We ran HSE06 ΔSCF on r2SCAN geometries on an O atom (of a hydroxyl; neighbours Zn at 1.97 Å (which has 4 O), Zn at 2.07 Å (4 O), In at 2.27 Å (5 O); H at 0.969 Å; 0.97 Å from the defect) at interstitial H (charge +1; as a hydroxyl; nearest metals Zn at 2.4 Å, Zn at 2.5 Å, Zn at 2.7 Å, In at 2.8 Å and Zn at 3.0 Å) in amorphous In-Zn oxide (In:Zn = 1:3) (remark: a learned potential made the glass; without the cell's charged background, about 0.2 eV higher per unit of positive charge) and found that its core-level O 1s binding-energy shift (relative to its element's mean in the defect-free film) is 2.64 eV.
When La on Zr's site next to Y on Zr's site in HfZrO4 (Pc) (polar orthorhombic phase, Hf and Zr in alternate (001) planes, charge 0, atom: O with 1 O at 1.50 Å, 1 Zr at 2.20 Å, 1 Y at 2.32 Å and 1 Hf at 2.38 Å, 2.3 Å from the defect) is calculated with PBEsol ΔSCF on r2SCAN geometries (remark: such values missed their lab check; less sure, as charge may have moved towards the hole), the core-level O 1s binding-energy shift (relative to the same site in the perfect crystal) is 2.71 eV and the core-level O 1s binding-energy shift (relative to the mean over O's sites in the perfect crystal) is 2.48 eV.
We ran LAK ΔSCF on r2SCAN geometries on an O atom (neighbours Zn at 1.88 Å (which has 4 O), Zn at 1.89 Å (4 O), Zn at 1.92 Å (3 O), Zn at 2.37 Å (4 O); 2.66 Å from the defect) at interstitial H (charge -1; as H on metal; nearest metals Zn at 1.7 Å, Zn at 1.7 Å, Zn at 3.1 Å, Zn at 3.1 Å and Zn at 3.3 Å) in amorphous multicomponent oxide with In, Ga and Zn cations in a mole ratio of 1:3:6 (remark: not checked against measurements; a learned potential made the glass; usually not the lowest form at this charge; without the cell's charged background, about 0.2 eV higher per unit of positive charge) and found that its core-level O 1s binding-energy shift (relative to its element's mean in the defect-free film) is -0.99 eV.
We ran HSE06 ΔSCF on r2SCAN geometries on an O atom (neighbours Ga at 1.86 Å (which has 4 O), In at 2.06 Å (6 O), In at 2.17 Å (6 O); 3.73 Å from the defect) at an O vacancy with one H 4.1 Å away (charge -1; as H on metal; the missing O was bonded to 3 In and 1 Ga; the metals nearest to the vacant site are In at 1.6 Å, In at 1.7 Å, In at 2.5 Å, In at 3.3 Å and In at 3.4 Å) in amorphous multicomponent oxide with In, Ga and Zn cations in a mole ratio of 4:1:1 (remark: not checked against measurements; a learned potential made the glass; it may ionize in a larger cell; metals trap two of the electrons, and in HSE06 such forms are almost never as stable as charge +1; without the cell's charged background, about 0.2 eV higher per unit of positive charge) and found that its core-level O 1s binding-energy shift (relative to its element's mean in the defect-free film) is -0.43 eV.